Computed values

Mn (elemental manganese) in No. 194, (0001) surface plane, 4.0 Å thick film by WC (remark: doubtful: it includes the strain energy of another functional's geometry) => surface energy σ 2.95 J/m2
Pt<sub>4</sub>Ni<sub>5</sub> (110) in No. 12, 10.0 Å thick film by GGA-PBEsol => surface energy σ 2.58 J/m2
Cu2CdIn2Se5 in Cm, (010) surface, 4.1 Å film by r²SCAN => surface energy σ 0.35 J/m2
NbZnGa (001) in No. 129, 13.6 Å thick film by r2SCAN+SOC => surface energy σ 2.10 J/m2
ScTi<sub>3</sub> (001) in No. 63, 4.7 Å thick film by TM (remark: doubtful: it includes the strain energy of another functional's geometry) => surface energy σ 1.92 J/m2
NbCuSe<sub>2</sub> (11-20) in No. 186, 3.5 Å thick film by GGA-PBEsol => surface energy σ 0.97 J/m2
TaW (110) in No. 227, 9.1 Å thick film by PET-OMat-S (machine-learned potential) => surface energy σ 2.70 J/m2
Hf<sub>4</sub>C<sub>2</sub>AsTe (11-20) in No. 187, 6.9 Å thick film by r²SCAN => surface energy σ 1.94 J/m2
Li<sub>4</sub>SrBi<sub>2</sub> (11-20) in No. 166, 7.2 Å thick film by r²SCAN => surface energy σ 0.66 J/m2
Ba<sub>2</sub>Cu<sub>2</sub>BiS<sub>5</sub> (010) in No. 12, 4.0 Å thick film by r²SCAN => surface energy σ 0.42 J/m2
MgY<sub>2</sub>Cu<sub>2</sub> (100) in No. 127, 7.6 Å thick film by r²SCAN => surface energy σ 1.32 J/m2
Pb<sub>2</sub>FeBiO<sub>6</sub> (010) in No. 12, 8.5 Å thick film by HSE06 (remark: not the ground state; doubtful: it includes the strain energy of another functional's geometry) => surface energy σ 0.33 J/m2
InGaBP<sub>3</sub> (010) in No. 8, 5.5 Å thick film by r2SCAN+SOC (remark: doubtful: it includes the strain energy of another functional's geometry) => surface energy σ 0.82 J/m2
Ir8Cu in I4/mmm, (100) surface, 4.0 Å film by HSE06 (remark: doubtful: it includes the strain energy of another functional's geometry) => surface energy σ 3.00 J/m2
Cs<sub>2</sub>TeCl<sub>4</sub>I<sub>2</sub> (101) in No. 139, 18.8 Å thick film by LDA (remark: doubtful: it includes the strain energy of another functional's geometry) => surface energy σ 0.09 J/m2
LuIrAl (10-10) in No. 189, 12.0 Å thick film by vdW-DF-C09 (remark: doubtful: it includes the strain energy of another functional's geometry) => surface energy σ 2.08 J/m2
Ti5Co7 in P-3m1, (10-10) surface, 4.1 Å film by MEAM (force field) => surface energy σ 2.81 J/m2
Ti<sub>3</sub>TaIn<sub>2</sub>C<sub>2</sub> (11-20) in No. 156, 7.8 Å thick film by r2SCAN+SOC (remark: doubtful: it includes the strain energy of another functional's geometry) => surface energy σ 2.38 J/m2
AlSnS<sub>2</sub> (100) in No. 140, 11.7 Å thick film by HSE06 (remark: doubtful: it includes the strain energy of another functional's geometry) => surface energy σ 0.10 J/m2
double perovskite LiLa<sub>2</sub>SbO<sub>6</sub> (010), 5.7 Å thick film by HSE06 => surface energy σ 1.14 J/m2
MoRh<sub>4</sub> (110) in No. 87, 8.5 Å thick film by r²SCAN => surface energy σ 2.70 J/m2
BaAgCuSb<sub>2</sub> (100) in No. 129, 7.1 Å thick film by HSE06 (remark: doubtful: it includes the strain energy of another functional's geometry) => surface energy σ 0.61 J/m2
YTiNbIr2 in I-4m2, (100) surface, 4.3 Å film by GGA-PBEsol => surface energy σ 1.96 J/m2
CsICl<sub>6</sub> (11-20) in No. 166, 20.0 Å thick film by PET-OMat-S (machine-learned potential) => surface energy σ 0.02 J/m2